First-principles data

compound; symmetry; theory; remark; result
Ba8 O24 Sb4 Zr3; Pm3̄m; evGW0; -; calculated VBM–CBM gap 5.60 eV
Pnnm PtO2(110) on Fd-3m Si(100), fit 3; -; r²SCAN+rVV10 with HSE06 band edges; -; "hole barrier from PtO₂ into Si -0.965 eV; electron barrier from Si into PtO₂ 0.0329 eV"
I-42d CuGaSe2(101) on F-43m InP(110); -; r²SCAN+rVV10 with HSE06 band edges; -; "hole barrier from CuGaSe₂ into InP 0.191 eV; electron barrier from InP into CuGaSe₂ 0.173 eV"
P6/mmm NbAu2(10-10) on P-3m1 Pr2O2S(01-11); -; r²SCAN+rVV10; this method failed a lab check: work of separation; work of separation W_sep 1.80 J m⁻²
P6/mmm YSi2(11-20) on I4122 CdAs2(100); -; r²SCAN+rVV10 with HSE06 band edges; this method failed a lab check: a barrier's change between two metals on one substrate; "n-type Schottky barrier height 0.200 eV; p-type Schottky barrier height 0.709 eV"
cubic Rb₂O(111)/rhombohedral Al₂O₃(0001); -; r²SCAN+rVV10 with HSE06 band edges; -; "hole barrier from Rb₂O into Al₂O₃ -0.456 eV; electron barrier from Al₂O₃ into Rb₂O -5.91 eV"
Ti2Se; P63/mmc; r2SCAN; -; net magnetic moment μ 0.00 μ_B/atom
orthorhombic Ba₂ZnBi₂(010)/orthorhombic Ag₂BaSnSe₄(001); -; r²SCAN+rVV10 with HSE06 band edges; -; "hole barrier from Ba₂ZnBi₂ into Ag₂BaSnSe₄ 0.741 eV; electron barrier from Ag₂BaSnSe₄ into Ba₂ZnBi₂ -0.0995 eV"